We ran r²SCAN+rVV10//rev-vdW-DF2 on SiH3 adsorbed on Si-terminated PtSi(011) (axes b < a < c) precovered with 6.3 Cl per nm² (1.58 nm² cell) (remark: the same calculation in rev-vdW-DF2 missed its lab check on clean surfaces; the surface itself rearranges) and found that its E_f (vs. SiH4(g), H2(g)) is -0.32 eV and its E_ads − E_ads(clean surface), positive if weaker is 0.73 eV. When an O vacancy near the interface of HfO2/SiO2 on Si(001) (model 2) (1.6 Å into the amorphous SiO2 from interface 3, the second interface of SiO2 with HfO2, at a site bonded to 1 Hf + 2 Si, Fermi level at the VBM of Si, against O2 molecules) is calculated with r2SCAN (remark: one site in one model; the defect moves or rebonds away from this site; not converged with the cell's size; not checked against measurements), the E^f (q = +2) is 7.05 eV. We ran rev-vdW-DF2 on CH2 adsorbed on the mixed aluminum/scandium-terminated (111) face of Al3Sc already covered with 8.6 CH3 species per square nanometer (supercell area of 1.16 nm²) (remark: this method missed its lab check on clean surfaces) and found that its E_f (vs. CH4(g), H2(g)) is 1.22 eV and its E_ads − E_ads(clean surface), positive if weaker is 0.82 eV. We ran RPBE//rev-vdW-DF2 on Al(dmap)(CH3) adsorbed on Al/Cu-terminated θ-CuAl2(101) (dmap: 1-dimethylamino-2-propoxide) (remark: the same calculation in rev-vdW-DF2 missed its lab check) and found that its formation energy relative to Al(s), CH4(g), H2O(g), NH3(g) and H2(g) is 4.72 eV. When Al(CH3)2 adsorbed on the mixed aluminum/iridium-terminated (110) face of IrAl already covered with 2.9 PF3 species per square nanometer (supercell area of 1.02 nm²) is calculated with RPBE//rev-vdW-DF2 (remark: the same calculation in rev-vdW-DF2 missed its lab check on clean surfaces; a bond is so stretched that an adsorbate may be little more than its pieces), the ΔE_f (vs. Al(s), CH4(g), H2(g)) is 0.55 eV and the E_ads − E_ads(clean surface), positive if weaker is 0.29 eV. When amorphous indium gallium oxide (In:Ga = 1:5 in atomic ratio) with interstitial oxygen (site hosting a peroxo group at defect charge 0, each O bound to two Ga (2.00, 2.09 Å for one and 1.87, 1.99 Å for the other), Fermi level at the bottom of the conduction band, with respect to 1/2 O2) is calculated with HSE06 (relaxed in HSE06) (remark: a learned potential made the glass; not checked against measurements, and a related check on crystals missed; one site in one model), the defect formation energy E^f[X^q] for q = -1 is 0.29 eV and the defect formation energy E^f[X^q] for q = -2 is -1.65 eV. When interstitial O in amorphous In-Ga-Zn oxide (In:Ga:Zn = 4:1:1) (at a site where it rests at charge 0 as a peroxide ion, with O bonded to Ga at 1.94 Å, Zn at 2.11 Å, In at 2.47 Å, and O bonded to In at 2.25 Å, In at 2.29 Å, Fermi level at the conduction band minimum, against ½O2) is calculated with HSE06 (remark: a learned potential made the glass; not checked against measurements, and a related check on crystals missed; a single hole may be bound too weakly; one site in one model), the defect formation energy E^f[X^q] for q = -1 is 0.23 eV. When V_Si near the nitrided SiO2/4H-SiC interface on the polar faces (3.2 Å into the 4H-SiC from interface 1, the Si face, (0001), of 4H-SiC against nitrided SiO2, at a site bonded to 4 C, Fermi level at the VBM of 4H-SiC, against Si) is calculated with HISS (remark: one site in one model; the defect moves or rebonds away from this site; its rebonding leaves an atom further out short of a bond; not checked against measurements), the E^f (q = +2) is 4.04 eV and the E^f (q = +1) is 5.20 eV. We ran r²SCAN+rVV10//rev-vdW-DF2 on CH3CC at Al-terminated ZrAl3(110) (D0₂₃ phase) (remark: the same calculation in rev-vdW-DF2 missed its lab check) and found that its E_f (vs. CH4(g), H2(g)) is 4.01 eV. When Ga on the Si site near the interface of SiO2 on Si3N4 (1.1 Å into the amorphous SiO2 from interface 2, at a site bonded to 1 N + 3 O, Fermi level at the VBM of amorphous Si3N4, against α-Ga and Si) is calculated with HISS (remark: one site in one model; a hybrid's energy for a metal is a doubtful reference; not checked against measurements), the E^f (q = 0) is 4.67 eV and the E^f (q = -1) is 5.20 eV. When SiHBr(ads) on HfSi(210) (Si-term., b < c < a) is calculated with optB88-vdW//rev-vdW-DF2 (remark: the same calculation in rev-vdW-DF2 missed its lab check), the energy of formation from SiH4(g), HBr(g) and H2(g) is -1.88 eV. When Me-amd adsorbed on Ru(10-15) precovered with 13.3 O per nm² (1.35 nm² cell, Me-amd: N,N'-dimethylacetamidinate) is calculated with optB88-vdW//rev-vdW-DF2 (remark: the same calculation in rev-vdW-DF2 missed its lab check on clean surfaces; the layer rearranges into a higher form than its reference, and a lower one may exist; the search may have missed a lower arrangement of the layer), the energy of formation from CH4(g), NH3(g) and H2(g) is 2.84 eV and the E_ads − E_ads(clean surface), positive if weaker is 1.02 eV. When SiIOCH3 adsorbed on Si-terminated ZrSi2(021) (axes c < a < b) is calculated with r²SCAN+rVV10//rev-vdW-DF2 (remark: the same calculation in rev-vdW-DF2 missed its lab check), the ΔE_f (references: CH4(g), H2O(g), SiH4(g), HI(g), H2(g)) is -1.54 eV. When c-C(CHO)CHCHCHCH/Ir(100) is calculated with r²SCAN+rVV10//rev-vdW-DF2 (remark: the same calculation in rev-vdW-DF2 missed its lab check), the energy of formation from H2O(g), CH4(g) and H2(g) is 5.17 eV. When Ni(CH3C(CH2)CH3)Cl adsorbed on Al-terminated Ni2Al3(10-11) is calculated with r²SCAN+rVV10//rev-vdW-DF2 (remark: the same calculation in rev-vdW-DF2 missed its lab check; some starts fell apart, so it may be short-lived), the E_f (vs. Ni(s), CH4(g), HCl(g), H2(g)) is 0.14 eV. When OOH adsorbed on Mo(110) with an O precoverage of 10.7 nm⁻² (supercell area of 1.12 nm²) is calculated with RPBE//rev-vdW-DF2 (remark: the same calculation in rev-vdW-DF2 missed its lab check on clean surfaces; a bond is so stretched that an adsorbate may be little more than its pieces; a pose with a barely broken bond is lower; includes a transfer of charge that depends on the cell, and is probably overstated; an adsorbed state may be short-lived; the layer has a lower arrangement that the search missed), the E_f (vs. H2O(g), H2(g)) is 2.65 eV.